{"formula": "SiH3SiH2SiH2 adsorbed on Si-terminated TaSi2(10-12) precovered with 7.9 CH3 per nm²", "case": "1.53 nm² cell", "xc": "optB88-vdW//rev-vdW-DF2", "remark": "the same calculation in rev-vdW-DF2 missed its lab check on clean surfaces; the surface itself rearranges; the layer rearranges into a higher form than its reference, and a lower one may exist; an adsorbed state may be short-lived; the layer has a lower arrangement that the search missed", "adsorption energy penalty vs. the clean surface (positive = weaker binding) [eV]": 1.39}
{"formula": "SiH3N(CH3)2 adsorbed on Si-terminated NbSi2(10-12) precovered with 13.7 Si per nm²", "case": "1.53 nm² cell", "xc": "rev-vdW-DF2", "remark": "this method missed its lab check on clean surfaces; the surface itself rearranges; an adsorbed state may be short-lived; it may split as it lands; the layer has a lower arrangement that the search missed; it binds differently on the clean surface", "adsorption energy penalty vs. the clean surface (positive = weaker binding) [eV]": 0.75}
{"formula": "SiH2I on Co/Si-terminated CoSi(100) with 1.3 iPr-amd nm⁻² preadsorbed", "case": "1.56 nm² cell, iPr-amd: N,N'-diisopropylacetamidinate", "xc": "optB88-vdW//rev-vdW-DF2", "remark": "the same calculation in rev-vdW-DF2 missed its lab check on clean surfaces; the clean surface's cell may differ in width", "adsorption energy penalty vs. the clean surface (positive = weaker binding) [eV]": -0.15}
{"formula": "NiCp(NO) adsorbed on Ni/Si-terminated NiSi(111) precovered with 7.8 Ni per nm²", "case": "1.16 nm² cell", "xc": "rev-vdW-DF2", "remark": "this method missed its lab check on clean surfaces; it binds differently on the clean surface", "adsorption energy penalty vs. the clean surface (positive = weaker binding) [eV]": -0.50}
{"formula": "RuF5 on the Al-terminated (100) surface of RuAl precovered with 11.2 F/nm²", "case": "1.07 nm² cell", "xc": "r2SCAN+rVV10//rev-vdW-DF2", "remark": "the same calculation in rev-vdW-DF2 missed its lab check on clean surfaces; the surface itself rearranges; the layer rearranges into a higher form than its reference, and a lower one may exist; it may split as it lands", "adsorption energy penalty vs. the clean surface (positive = weaker binding) [eV]": 3.29}
{"formula": "AlCl3 adsorbed on Al-terminated θ-CuAl2(001) precovered with 3.8 (Cp) per nm²", "case": "1.83 nm² cell", "xc": "r2SCAN+rVV10//rev-vdW-DF2", "remark": "the same calculation in rev-vdW-DF2 missed its lab check on clean surfaces; the surface itself rearranges; the search may have missed a lower arrangement of the layer; the clean surface's cell may differ in width; it binds differently on the clean surface", "adsorption energy penalty vs. the clean surface (positive = weaker binding) [eV]": 0.39}
{"formula": "H2 adsorbed on (110)-oriented, Al/Ir-terminated IrAl after prior adsorption of 8.8 CH3 per nm²", "case": "1.02 nm² cell", "xc": "rev-vdW-DF2", "remark": "this method missed its lab check on clean surfaces; it may split as it lands", "adsorption energy penalty vs. the clean surface (positive = weaker binding) [eV]": -0.02}
{"formula": "CH3 adsorbed on Al/Ni-terminated NiAl(110) precovered with 2.4 dmap per nm²", "case": "1.64 nm² cell, dmap: 1-dimethylamino-2-propoxide", "xc": "RPBE//rev-vdW-DF2", "remark": "the same calculation in rev-vdW-DF2 missed its lab check on clean surfaces; the layer rearranges into a lower form than its reference; the clean surface's cell may differ in width", "adsorption energy penalty vs. the clean surface (positive = weaker binding) [eV]": 0.38}
{"formula": "atomic H adsorbed on Si-terminated CoSi2(111) precovered with 2.7 (Cp) per nm²", "case": "1.49 nm² cell", "xc": "rev-vdW-DF2", "remark": "this method missed its lab check on clean surfaces; the search may have missed a lower arrangement of the layer; the clean surface's cell may differ in width", "adsorption energy penalty vs. the clean surface (positive = weaker binding) [eV]": -0.01}
{"formula": "NH3 adsorbed on Ru(0001) precovered with 1.3 hfac per nm²", "case": "1.59 nm² cell, hfac: hexafluoroacetylacetonate", "xc": "optB88-vdW//rev-vdW-DF2", "remark": "the same calculation in rev-vdW-DF2 missed its lab check on clean surfaces; the clean surface's cell may differ in width", "adsorption energy penalty vs. the clean surface (positive = weaker binding) [eV]": -0.48}
{"formula": "CH3OH adsorbed on Mo(321) precovered with 3.0 (CH3)3CN per nm²", "case": "1.67 nm² cell", "xc": "RPBE//rev-vdW-DF2", "remark": "the same calculation in rev-vdW-DF2 missed its lab check on clean surfaces; the layer has a lower arrangement that the search missed; the search may have missed a lower arrangement of the layer; the clean surface's cell may differ in width", "adsorption energy penalty vs. the clean surface (positive = weaker binding) [eV]": 0.46}
{"formula": "HCOO adsorbed on Rh(111) precovered with 1.3 (Cp) per nm²", "case": "1.57 nm² cell", "xc": "r2SCAN+rVV10//rev-vdW-DF2", "remark": "the same calculation in rev-vdW-DF2 missed its lab check on clean surfaces; the slab's lower magnetic state isn't used; the clean surface's cell may differ in width", "adsorption energy penalty vs. the clean surface (positive = weaker binding) [eV]": -0.12}
{"formula": "SiH3N(CH3)2 adsorbed on Si-terminated tetragonal MoSi2(112) precovered with 8.1 Cl per nm²", "case": "1.24 nm² cell", "xc": "RPBE//rev-vdW-DF2", "remark": "the same calculation in rev-vdW-DF2 missed its lab check on clean surfaces; the surface itself rearranges; the layer has a lower arrangement that the search missed; may include a further rebuilding of the surface; it binds differently on the clean surface", "adsorption energy penalty vs. the clean surface (positive = weaker binding) [eV]": 0.62}
{"formula": "NH2NH adsorbed on Ir(111) precovered with 1.9 (EtCp) per nm²", "case": "1.61 nm² cell", "xc": "RPBE//rev-vdW-DF2", "remark": "the same calculation in rev-vdW-DF2 missed its lab check on clean surfaces; the clean surface's cell may differ in width", "adsorption energy penalty vs. the clean surface (positive = weaker binding) [eV]": 0.45}
{"formula": "Si3H8 adsorbed on Si-terminated MnP-type RhSi(011) (axes b < a < c) precovered with 8.8 Cl per nm²", "case": "1.58 nm² cell", "xc": "optB88-vdW//rev-vdW-DF2", "remark": "the same calculation in rev-vdW-DF2 missed its lab check on clean surfaces; an adsorbed state may be short-lived; it may split as it lands", "adsorption energy penalty vs. the clean surface (positive = weaker binding) [eV]": 0.32}
{"formula": "Pt(CH3)3Cp adsorbed on Si-terminated PtSi(011) (axes b < a < c) precovered with 5.7 I per nm²", "case": "1.58 nm² cell", "xc": "r2SCAN+rVV10//rev-vdW-DF2", "remark": "the same calculation in rev-vdW-DF2 missed its lab check on clean surfaces; it binds differently on the clean surface", "adsorption energy penalty vs. the clean surface (positive = weaker binding) [eV]": 0.54}
{"formula": "SiH2I2 adsorbate on a tetragonal WSi2(112) slab with Si termination and a pre-existing O adlayer of 12.9 atoms nm⁻²", "case": "1.24 nm² cell", "xc": "rev-vdW-DF2", "remark": "this method missed its lab check on clean surfaces; the surface itself rearranges; it may split as it lands; may include a further rebuilding of the surface; it binds differently on the clean surface", "adsorption energy penalty vs. the clean surface (positive = weaker binding) [eV]": -0.17}
{"formula": "CCHCHCC adsorbed on Al/Co-terminated CoAl(110) precovered with 13.2 Al per nm²", "case": "0.91 nm² cell", "xc": "rev-vdW-DF2", "remark": "this method missed its lab check on clean surfaces; the clean surface was searched harder than the layer", "adsorption energy penalty vs. the clean surface (positive = weaker binding) [eV]": 0.91}
{"formula": "Si2Cl6 on the Si-terminated (110) surface of Mo3Si precovered with 14.8 O/nm²", "case": "1.35 nm² cell", "xc": "rev-vdW-DF2", "remark": "this method missed its lab check on clean surfaces; the surface itself rearranges; the layer rearranges into a lower form than its reference; the layer has a lower arrangement that the search missed; it binds differently on the clean surface", "adsorption energy penalty vs. the clean surface (positive = weaker binding) [eV]": 0.27}
{"formula": "AlH(CH3) adsorbed on (110)-oriented, Al/Rh-terminated RhAl after prior adsorption of 7.9 CH3 per nm²", "case": "1.01 nm² cell", "xc": "rev-vdW-DF2", "remark": "this method missed its lab check on clean surfaces; the surface itself rearranges; the layer rearranges into a higher form than its reference, and a lower one may exist; a bond is so stretched that an adsorbate may be little more than its pieces", "adsorption energy penalty vs. the clean surface (positive = weaker binding) [eV]": 1.37}
{"formula": "H2 adsorbed on Al/Sc-terminated Al3Sc(111) precovered with 8.6 CH3 per nm²", "case": "1.16 nm² cell", "xc": "rev-vdW-DF2", "remark": "this method missed its lab check on clean surfaces; it binds differently on the clean surface", "adsorption energy penalty vs. the clean surface (positive = weaker binding) [eV]": 0.21}